Crystal; Symmetry; System; Method; Remark; Result
Br2Cl4HfRb2; C2/m; -; DFT (PBEsol); doubtful; hole effective mass m_h* harmonically averaged over directions 1.464 mₑ
Ag2MgGeS2Se2; Fmm2; -; DFT (PBEsol); doubtful; hole effective mass m_h* harmonically averaged over directions 0.201 mₑ
AlGeLiO6Si; P2; +1% (010) biaxial strain, out-of-plane dimension fixed; LAK; -; "hole effective mass m_h* harmonically averaged over directions 2.500 mₑ; strain energy per atom 1.988 meV per atom; mean biaxial stress (tension positive) 2.721 GPa"
B4Sb5Sc; I-4; -; DFT (PBEsol); -; hole effective mass m_h* harmonically averaged over directions 0.398 mₑ
I5In4Tl; R-3m; -; DFT (r2SCAN); doubtful; hole effective mass m_h* harmonically averaged over directions 0.296 mₑ
C14H20MnN2S10; P-1; -; PBEsol+SOC; doubtful; hole effective mass m_h* harmonically averaged over directions 3.430 mₑ
La2O3; Pnma; +1% (100) biaxial strain, out-of-plane dimension fixed; DFT (r2SCAN); -; "hole effective mass m_h* harmonically averaged over directions 2.490 mₑ; strain energy per atom 2.048 meV per atom; mean biaxial stress (tension positive) 2.275 GPa"
C5FeSe5; C2/c; -; DFT (LDA); -; hole effective mass m_h* harmonically averaged over directions 1.188 mₑ
HInO3Te; P-1; -; DFT (r2SCAN); -; "hole effective mass m_h* harmonically averaged over directions 1.374 mₑ; median of the energy distribution of optical transitions 6.899 eV"
monoclinic MgO4W; -; uniaxial strain ∥ [100]: +1.5%; mBJ; -; hole effective mass m_h* harmonically averaged over directions 2.954 mₑ
MoO4Zn2; C2/c; -; DFT (r2SCAN); -; hole effective mass m_h* harmonically averaged over directions 0.370 mₑ
ordered ZnSiP1.5As0.5; C2; -; PBEsol+D3; -; hole effective mass m_h* harmonically averaged over directions 0.246 mₑ